First-principles data

Q: What does LDA give for AgF (Fm-3m, cubic) (same cell size and shape as NaF) (remark: doubtful)?
A: The mean density of states in a window of roughly ±0.2 eV centred on E_F is 0.286 states/eV per atom.

Task: estimate the GGA-PBE result for Ga3YN4 (Cm, monoclinic).
Answer: crystallographic density D_x 5.497 g cm⁻³, avg. NN distance r_NN 2.001 Å, a-axis lattice constant 12.30 Å, b-axis length 3.369 Å, lattice parameter c 5.848 Å and interaxial angle β in the conventional cell 118.0 deg

Task: estimate the r²SCAN result for Hf2Ti3NbN6 (C2/m, monoclinic) (ε_biax = -1% in the (001) plane).
Answer: maximum distance from Hf to its first-shell neighbors 2.254 Å and lattice strain perpendicular to the (001) planes 0.576 %

Task: estimate the optB88-vdW result for ordered CuS0.5Te0.5 (Cm, monoclinic).
Answer: atomic volume 22 A^3/atom

Task: estimate the GGA-PBEsol result for NaHNb2O6 (R3, rhombohedral) (remark: doubtful: it includes the strain energy of another functional's geometry).
Answer: E_form -2.4 eV/atom

Task: estimate the GGA-PBE result for SbTe (P63/mmc) (started as NiAs type).
Answer: mean density of states in a window of roughly ±0.2 eV centred on E_F 0.521 states/eV per atom and mean Fermi velocity ⟨v_F⟩ 9.429 10⁵ m/s

Q: What does revPBE give for CuBiTeSe (Pmc21, orthorhombic)?
A: The atomic volume is 31 A^3/atom.

Task: estimate the MACE-MPA-0 (machine-learned potential) result for Pb2Si3C3Sn2 (R3m, rhombohedral).
Answer: E_form 0.6 eV/atom